delafossite AgAlO2 in #166
functional: GLLB-SC
theoretical minimum direct band gap: 4.046 eV

IrAlS in #31
functional: GGA-PBEsol
theoretical minimum direct band gap: 0.907 eV

Al2AsSb in P3m1
functional: HSE06 hybrid DFT
theoretical minimum direct band gap: 0.917 eV

BaO in #176
functional: evGW0@PBEsol
theoretical minimum direct band gap: 3.030 eV
lab value: BaO (NaCl type, Fm-3m): smallest direct gap = 3.98 eV (single crystal, 2 K, direct gap at X point)

LiH in #160, -3% biaxial strain in the (0001) plane
functional: TPSSh
theoretical minimum direct band gap: 4.360 eV
strain energy per atom: 9.766 meV per atom
average of the two in-plane principal stresses (tension taken as positive): -4.427 GPa

Fr4ZnSb2 in R-3m
functional: r2SCAN+D3(BJ)
theoretical minimum direct band gap: 1.115 eV

Y2In3Ga3P8 in P3m1
functional: SCAN
theoretical minimum direct band gap: 0.751 eV

MgGa2O4 in #63, on the lattice of MgAl2O4
functional: SG4
theoretical minimum direct band gap: 3.911 eV

Pb2Sb2O7 in #12, on the lattice of Ca2Sb2O7
functional: GGA-PBEsol
theoretical minimum direct band gap: 0.960 eV

AlAs in P42/mnm, -1.2% uniaxial strain along [110]
functional: M11
theoretical minimum direct band gap: 6.403 eV
lab value: unstrained AlAs (zincblende, F-43m): smallest direct gap = 3.14 eV (300 K, transmission)

In2GaAlSb4 in #6
functional: HSE06 hybrid DFT
theoretical minimum direct band gap: 0.437 eV

InAlS2 in #8
functional: evGW0@r2SCAN
theoretical minimum direct band gap: 2.065 eV